DFT results

compound, system, theory, remark, length of the Mo–H bond [angstrom], smallest bonded Mo–Mo distance [angstrom], longest Mo–Mo bond length [angstrom], shortest surface–adsorbate Mo–C distance [angstrom], distance from Mo to its farthest bonded C neighbour in the adsorbate [angstrom]
bare Mo(110), "surface Mo atom (bonded to H and 10 Mo, and to 2 C of the adsorbate; 0.1 Å above the adsorbate-free surface's top heavy atom) beside the adsorbed product of the step ZnEt2 → ZnEt* + Et*, coverage 0.89 per nm²", r2SCAN+rVV10, the product may have lower forms, 2.05, 2.72, 3.17, 2.26, 2.52